r2SCAN+rVV10 gives the reaction In-O-H* + HfCl4 → In-O-HfCl3* + HCl (next cycle's ligand exchange; following O-H* + InMe3 → O-InMe2* + CH4 and then O-InMe2* + H2O → O-InMe(OH)* + CH4 and then O-InMe(OH)* + H2O → O-In(OH)2* + CH4; the grafted In is bonded to one O and one OH of the surface) on hydroxylated α-cristobalite SiO<sub>2</sub>(101) with 4.9 single silanols per nm² (periodic surface cell, 1.63 nm²) a Bader partial charge of the reacting oxygen atom at the transition state of -1.25 e, a Bader partial charge of the reacting hydrogen atom at the transition state of 0.36 e, a Bader partial charge of the reacting hafnium atom at the transition state of 2.55 e and a Bader partial charge of the reacting chlorine atom at the transition state of -0.33 e.
PBE0-D3(BJ) on r2SCAN+rVV10 geometries predicts that the reaction Si-N + NH3 → Si-NH2 + H-N of one molecule with one Si-N bond in hydrogenated amorphous silicon carbonitride (SiCN:H) with 39% H (modelled as Si36N22C28H54) (at one 1.77 Å bond picked for a low transition state, with the attacked Si bonded to 2 N and 2 C, and the leaving N to 1 H and 2 Si at angles of 116° and 118° to the bond) (remark: the same calculation in r2SCAN+rVV10 missed its lab check on reaction energies; the glass is a bond-switching model) has an energy of the product minus that of the free molecule plus the empty glass of -0.34 eV.
transition-state theory on ωB97M-V//r2SCAN+rVV10 predicts that Hf(NO3)4 adsorbed on amorphous HfO2 with 6.7 OH per nm² (1.19 nm² cell, gas at 10 Pa) (remark: not checked against measurements; a lower, reacted state exists; one patch of a glass that a learned potential made) has a log10(θ) at adsorption-desorption equilibrium for the intact molecule, 250 °C, reactions ignored of 0.0.
rev-vdW-DF2 predicts that pseudomorphic Nb on Pd(110) (remark: the same calculation in r2SCAN+rVV10 missed its lab check on wetting) has a layer 1 addition energy per atom, relative to the equilibrium bulk metal (negative: wets) of -0.12 eV, a formation energy per atom of monolayer 2 relative to the unstrained bulk metal of 0.07 eV, a formation energy per atom of monolayer 3 relative to the unstrained bulk metal of 0.13 eV, an areal energy cost of depositing the first monolayer from the bulk metal (negative if favorable) of -0.18 J/m² and a subsurface burial energy of the first monolayer, per atom (negative if burial is favored) of -1.11 eV.
optB88-vdW//rev-vdW-DF2 gives the reaction Al(CH3)2(Cp)* → Al(CH3)2* + (Cp)* on Al/Co-terminated CoAl(110) (remark: this method puts whole depositions too far uphill) a reaction energy E<sub>rxn</sub>, non-interacting separate adsorbates of -0.73 eV.
rev-vdW-DF2//r2SCAN+rVV10 predicts that the reaction Si3H8(g) → Si2H5* + SiH3* (dissociative adsorption) at neighbouring atoms of two dimers in one row (bare Ge and bare Ge) on otherwise hydrogen-terminated Si(001) 2x1 surface (periodic surface cell, 2.36 nm²) (remark: not checked against measurements) has a ΔE<sub>ads</sub> before reaction (negative if bound) of -0.70 eV and a reaction energy from separated reactants to product of -2.28 eV.
r²SCAN predicts that an O atom (bonded to 1 In, 1 Ga and 1 Zn; 3.06 Å from the defect) at an O vacancy (charge 0; the missing O was bonded to 2 In and 1 Ga; nearest metals In at 1.7 Å, Ga at 1.7 Å, In at 1.8 Å, Zn at 3.4 Å and In at 3.8 Å) in InGaZnO<sub>4</sub> in a low-density amorphous state at 4.75 g/cm³ (remark: such values missed their lab check; a learned potential made the glass; the sign means little, as η is near 1) has a ¹⁷O NMR quadrupolar coupling parameter C_Q of -4.81 MHz and a quadrupolar asymmetry of 0.97.
HSE06 on r2SCAN geometries predicts that a Ga atom (bonded to 5 O; 3.69 Å from the defect) at an O vacancy holding one H (charge +1; as H on metal; the missing O was bonded to 1 In and 2 Ga; nearest metals Ga at 1.9 Å, Ga at 2.0 Å, In at 2.3 Å, In at 3.3 Å and Ga at 3.5 Å) in amorphous In-Ga-O with In:Ga = 1:2 (remark: such values missed their lab check; a learned potential made the glass) has a nuclear quadrupole coupling constant C_Q of ⁷¹Ga of 21.9 MHz.
r2SCAN+rVV10 gives the reaction B-O + HF → B-F + H-O of one molecule with one B-O bond in borosilicate glass with four B to 15 Si (modelled as Si30B8O72) (at one 1.37 Å bond picked for a low transition state, with the attacked B bonded to 3 O, and the leaving O to 1 B and 1 Si at an angle of 125° to the bond) (remark: the glass is a bond-switching model; the attacked bond doesn't fully break) a zero-point energy correction to the transition-state energy relative to the free gas and the empty glass of -0.02 eV and a zero-point contribution to the energy of reaction (referenced to the isolated molecule and pristine glass) of 0.09 eV.
unimolecular rate theory on ωB97M(2)//PBE0-D3(BJ) gives gaseous MoF6 (p = 10 Pa, p(N<sub>2</sub>) = 100 Pa) (remark: the same calculation in ωB97M-V missed its lab check on main-group rates) an upper-limit log10 k<sub>tot</sub> (k<sub>tot</sub> in s⁻¹), single-step unimolecular dissociation, all channels, 100 °C of -32.2, an upper-limit log10 k<sub>tot</sub> (k<sub>tot</sub> in s⁻¹), single-step unimolecular dissociation, all channels, 200 °C of -21.4, an upper-limit log10 k<sub>tot</sub> (k<sub>tot</sub> in s⁻¹), single-step unimolecular dissociation, all channels, 300 °C of -14.5, an upper-limit log10 k<sub>tot</sub> (k<sub>tot</sub> in s⁻¹), single-step unimolecular dissociation, all channels, 400 °C of -9.6 and a lower bound on the temperature at which the total one-step unimolecular decomposition rate reaches 0.01 s⁻¹ of 685 °C.
rev-vdW-DF2 predicts that the band of the Si-Si stretch of Si bonded to two Cl and two Si (mixed with the symmetric Si-Cl stretch of Cl bonded to Si; the higher in wavenumber of 2 such; one mode per cell) at the reacting site after the step SiCl2(g) → SiCl2* (at the two atoms of one dimer (bare Si and bare Si)) on clean Si(001)-2×1 (2.4 nm² cell) (remark: the product may have lower forms) has a harmonic vibrational frequency of 564 cm-1.
PBEsol (partly with r2SCAN force constants) + T-matrix and Boltzmann transport predicts that Sb on Al's site in zinc-blende AlAs (F-43m) (charge +2, no free-carrier scattering, 1e20 defects/cm³) (remark: the same calculation in r2SCAN missed its lab check on dopants that give free carriers; the defect's scattering is probably a little low; from a small supercell, whose images affect the defect strongly) has a k<sub>L</sub> (T = 200 K) of 40.4 W/m·K, a k<sub>L</sub> (T = 400 K) of 23.7 W/m·K and a k<sub>L</sub> (T = 600 K) of 16.9 W/m·K.
r2SCAN+rVV10 gives the reaction HfCp(NMe2)3 → C11H22HfN3* + H* (by C-H scission; HfCp(NMe2)3 = (cyclopentadienyl)tris(dimethylamido)hafnium) at a full inhibitor layer of pyrrole (bound by pyrrole → C4H4N* + ½ H2; 4.0 per nm²) on Cu(111) (clean surface) (simulation cell cross-section 1.48 nm²) (remark: not checked against measurements; a product has no bond to the surface, and might desorb; the inhibitors move aside, over an unknown barrier) an E(adsorbed products) − E(separated reactants) of -0.38 eV.
RPBE ΔSCF on r2SCAN+rVV10 geometries predicts that a C atom (in C8H23N4Ti; bonded to 3 H and N; one of 6 alike) of reacted Ti(NMe2)4 (split into C8H23N4Ti (on W) and H (on W)) on bare W(110) slab (0.88 nm⁻² coverage) (remark: not checked against measurements; other products may be lower; the hole is probably overscreened in this small cell; a charge-transfer final state, so the main line may lie higher) has a C 1s binding energy shift with respect to C bound to 3 H and one N in gas-phase TDMAT (work function of the adsorbate-free surface added) of 0.36 eV.
r2SCAN-D4//ωB97X-D3(BJ) gives gaseous Ru(C6H6) (name: (benzene)ruthenium) (remark: not checked against measurements) an IE_v of 6.37 eV, an IP_ad of 6.33 eV, a vertical electron affinity EA_v of 0.59 eV, an adiabatic EA of 0.65 eV and a first VDE of the corresponding monoanion of 0.60 eV.
HSE06 predicts that wurtzite-type GaN with zinc substituted on 12.5% and molybdenum on 4.17% of the cation sites (no applied stress, one SQS realization with cell contents Ga<sub>40</sub>Zn<sub>6</sub>Mo<sub>2</sub>N<sub>48</sub>) (remark: not checked against measurements) has an ε<sub>⊥</sub>(0) relative to c at fixed strain of 10.77 and a c-axis static dielectric constant, strain-clamped of 12.98.
binary-encounter-Bethe (BEB) theory on Hartree-Fock orbitals with an ωB97M-V threshold predicts that gaseous SiF3(dmae) (name: (2-dimethylaminoethoxy)trifluorosilane) (remark: not checked against measurements) has a peak total electron-impact ionisation cross-section of 17.3 Å² and an incident electron energy at maximum ionization cross section of 96 eV.
r2SCAN+rVV10 gives CoCp2 adsorbed on hydroxylated anatase TiO2(001), with 4.7 terminal OH per nm² (molecularly adsorbed at 0.78 per nm²) (remark: the gap nearly closes, so it's sensitive to the cell and method; the real surface's reconstruction is left out) a smallest interatomic distance between non-bonded adsorbate H and surface Ti atoms of 2.94 Å, a largest Co-C bond length change, adsorbed minus free molecule of -0.095 Å and a largest change in carbon-carbon bond length on adsorption of 0.019 Å.
transition-state theory on r2SCAN+rVV10 predicts that the reaction [C2H5O]* + MoCl5 → Cl* + [C2H5O]MoCl4 at a full inhibitor layer of ethanol (bound by EtOH + OH* → C2H5O* + H2O; 3.4 per nm²) on amorphous MoO<sub>3</sub> with an OH density of 4.1 nm⁻², as a model of native Mo oxide (in-plane cell area 1.46 nm², pressure of the gas 10 Pa) (remark: not checked against measurements; from a constrained structure, not a true saddle; one patch of a glass that a learned potential made; the products lie above the transition state; with estimated vibrations) has an E<sub>a</sub>(from adsorbed state, 400 °C) in the Arrhenius rate law of 0.81 eV, a log10 of the pre-exponential factor for the reaction from the adsorbed state in s⁻¹ at 400 °C of 13.2, a log10 of the forward rate constant from the adsorbed state (s⁻¹) at 400 °C of 7.2 and a log10 of the fraction of impinging molecules that react at 400 °C of -0.1.
ωB97M-V//ωB97X-D3(BJ) predicts that the gas-phase dissociation SnH2(PMe3)⁺ → SnH(PMe3)⁺ + H (remark: not checked against measurements) has a dissociation energy at 0 K of 1.79 eV.
ωB97M-V//ωB97X-D3(BJ) predicts that the dissociation of gaseous HCNH⁺ into HNC and H⁺ (parent molecule: iminomethyl radical) (remark: not checked against measurements) has a dissociation energy at 0 K of 7.73 eV.
r²SCAN predicts that a Mg-for-Si substitution (Mg<sub>Si</sub>) in TiSi<sub>2</sub> (titanium silicide) (Fddd, No. 70) (cell axes in order of increasing length a, b, c) has a relaxation volume in a 192-site supercell of 8.5 Å3, a nearest defect atom–Si distance of 2.61 Å and a Bader net charge of the magnesium atom forming the defect of 1.54 e.
ωB97M(2)//PBE0-D3(BJ) predicts that gaseous MoI3 has a ΔE(BS doublet − quartet) of 66.8 kJ/mol.
ωB97X-D3(BJ) predicts that gaseous SiH(OH)3⁺ (doublet, cation of: trihydroxysilane) has a Si(center)–H(ligand) distance of 1.963 Å, a Si(center)–O(ligand) distance of 1.577 Å, a θ_H-Si-O of 95 degrees and an O–Si–O interatomic angle of 119 degrees.
spin-polarized r2SCAN+rVV10 on geometries relaxed without spin gives an orthorhombic (Pca2_1) Hf<sub>0.5</sub>Zr<sub>0.5</sub>O<sub>2</sub>(111) ferroelectric capacitor with Ru(0001) electrodes at zero bias (6 cation planes thick, ordered alloy, hcp Ru strained to fit the film, abrupt single-domain model, polarization counted from cubic fluorite, with W in place of all the outermost cations and 1 O added for each outermost cation at its top interface, at the top electrode) (remark: the same calculation in r2SCAN+rVV10 missed its lab check; includes any change in the interface's bonding) a change in the interfacial barrier E<sub>C</sub> − E<sub>F</sub> on ferroelectric switching (P away from minus toward the electrode) of 0.34 eV.
binary-encounter-Bethe (BEB) theory on Hartree-Fock orbitals with an ωB97M-V threshold predicts that gaseous CoOF (name: fluorooxocobalt) (remark: not checked against measurements; its ionization threshold is unsure; Hartree-Fock's electronic state may differ from DFT's) has an ionization rate constant K<sub>iz</sub> for Maxwellian electrons at T<sub>e</sub> = 2 eV of 2.7e-17 m³/s, an ionization rate constant K<sub>iz</sub> for Maxwellian electrons at T<sub>e</sub> = 3 eV of 3.4e-16 m³/s, an ionization rate constant K<sub>iz</sub> for Maxwellian electrons at T<sub>e</sub> = 5 eV of 3.2e-15 m³/s and an ionization rate constant K<sub>iz</sub> for Maxwellian electrons at T<sub>e</sub> = 10 eV of 2.3e-14 m³/s.
r2SCAN+rVV10 predicts that an O dangling bond (back-bonded to two Hf atoms) with added H near the amorphous HfO<sub>2</sub>/monolayer WSe<sub>2</sub> interface (1.1 Å deep in a-HfO<sub>2</sub>, measured from interface 1) (remark: one site in one model; a lower structure may be missing; not checked against measurements) has a passivation reaction energy (negative if exothermic) exchanging atoms with H2 molecules (Fermi level at mid-gap of monolayer WSe2) of -0.61 eV.
ωB97M-V/SMD//B3LYP-D4 gives the first intermediate in the aqueous cleavage of the Si-Si bond of Si(OH)-Si at a corner of a ten-atom cage cut from silicon and capped with H, as on a (111) face (a cluster model of silicon) by HF (3 further explicit waters, etchant at 1 mol/L, associative path; at this point: adduct) a Wiberg bond order (WBO) of the silicon–silicon bond to the leaving group of 0.77, a net atomic charge of the silicon centre from intrinsic atomic orbitals of 0.78 e, a leaving-silicon IAO charge of 0.04 e and a WBI of the newly formed Si–F bond of 0.33.
LAK on r2SCAN geometries predicts that an O atom (bonded to 2 In and 1 Zn; 2.92 Å from the defect) at an O vacancy holding two H (charge +2; as one H on metal and a hydroxyl; the missing O was bonded to 3 In and 1 Zn; nearest metals In at 2.1 Å, In at 2.1 Å, In at 2.6 Å, Zn at 2.7 Å and In at 3.6 Å) in amorphous In-Ga-Zn-O (In:Ga:Zn = 5:1:3) (remark: such values missed their lab check; a learned potential made the glass; includes a lasting rearrangement of the glass) has a ¹⁷O NMR quadrupolar coupling parameter C_Q of 3.13 MHz.
RPBE//rev-vdW-DF2 predicts that the deposition of solid Ni from Ni(CO)<sub>4</sub> vapor with release of 4 CO(g) (remark: this method missed its lab check, putting depositions too far uphill) has a reaction energy without zero-point or thermal corrections of 2.65 eV, a free energy of reaction, ΔG<sub>r</sub>, at 200 °C and a partial pressure of 1 bar for each gas of 0.50 eV, a free energy of reaction, ΔG<sub>r</sub>, at 300 °C and a partial pressure of 1 bar for each gas of 0.09 eV and a free energy of reaction, ΔG<sub>r</sub>, at 400 °C and a partial pressure of 1 bar for each gas of -0.31 eV.
LAK on r2SCAN geometries gives an In atom (neighbours O at 2.05, 2.11, 2.15, 2.18 and 2.40 Å; nearest metal In at 2.99 Å; 2.79 Å from the defect) at an O vacancy holding two H (charge +1; as two H on metals; the missing O was bonded to 2 In and 1 Ga; nearest metals Ga at 1.7 Å, In at 2.1 Å, Zn at 3.1 Å, In at 3.3 Å and Zn at 3.3 Å) in amorphous In-Ga-Zn-O (In:Ga:Zn = 5:1:6) (remark: a learned potential made the glass; the structure isn't a minimum in HSE06; the isotropic part lacks core polarization; this form is never the stable one in HSE06) an isotropic part of the ¹¹⁵In hyperfine tensor of -57.1 MHz, a principal ¹¹⁵In hyperfine coupling constant of least magnitude of -55.0 MHz, a ¹¹⁵In A-tensor principal value (middle by absolute value) of -56.0 MHz and a ¹¹⁵In hyperfine coupling tensor principal component (largest in magnitude) of -60.4 MHz.
r2SCAN+rVV10//rev-vdW-DF2 predicts that the reaction CH<sub>2</sub>CHCHCH<sub>2</sub>* + O* → CH<sub>2</sub>CHCCH<sub>2</sub>* + OH* on the Ir(111) surface (remark: not checked against measurements) has a reaction energy E<sub>rxn</sub>, non-interacting separate adsorbates of -0.13 eV.